Nb2MgTl4O8 in No. 162 was studied in HSE, where its magnetization M equals 0.0 μB per atom.
Y2SrB15H2 in No. 139 was studied in r²SCAN, where its photon-energy span of the optically clear window above the lowest-lying plasmon mode equals 0.53 eV, its bandwidth of hyperbolic dispersion equals 0.32 eV, its C*ab equals 19, its lightness index L* equals 45, its CIE a* equals -8 and its b* equals -18.
Within GW (G0W0@r2SCAN), ZrBi2O4F2 in No. 139 (start: r²SCAN) is found to have a calculated band-gap energy of 4.5 eV.
ZrCaO3 in No. 167 was studied in HSE, where its calculated Eg^dir equals 5.51 eV.
NaAuO2 in P21/c was studied in HSE, where its calculated band-gap energy equals 3.3 eV.
Within r2SCAN+rVV10, MoTe3O9 in P31c is found to have a ΔHf of -1.4 eV/atom.
Within r²SCAN, InRh2Sc in No. 139 is found to have a line resistivity at 8 nm linewidth and 300 K (square cross-section, r2SCAN with any spin-orbit coupling correction) of 28.4 μΩ·cm, an electron transport relaxation time τtr at 300 K (Drude model, r2SCAN, incl. any SOC correction) of 37.3 fs, a phonon-limited resistivity at 77 K from the Ziman formula (r2SCAN, including any spin-orbit correction) of 2.60 μΩ·cm, an intraband plasma energy at the r2SCAN level of 2.84 eV, a temperature coefficient of the phonon-limited resistivity at 300 K (r2SCAN, with any spin-orbit correction) of 0.361 % per K and a maximum-to-minimum directional resistivity ratio from r2SCAN with any spin-orbit coupling correction of 1.53.
In the lab, Ti2O3 (R-3c) shows a density of 4.5868 g/cm³ (298 K). Within r2SCAN+U, Ti2O3 in No. 9 is found to have a mass per unit volume of 4.40 g/cm³ and a formation energy ΔEcp relative to the most competing phases of 10 meV atom⁻¹.
Within r2SCAN+U, Ca2VO3 in P-3m1 is found to have a compression modulus of 137 GPa.
Within linear response in r2SCAN, Nb4CoSi in P4/mcc (spin-orbit: if heavy) is found to have a total EPC strength of 0.73.
Within Ziman's formula (on r2SCAN's electron-phonon coupling, with PBEsol's spin-orbit correction), Zr5Sn3B in P63/mcm (spin-orbit: if heavy) is found to have a temperature coefficient of the phonon-limited resistivity at 300 K (r2SCAN, with any spin-orbit correction) of 0.373 % per K.
The (210) surface plane of roaldite (Fe4N) was studied in r²SCAN, where its surface energy per unit area equals 2.0 J/m2.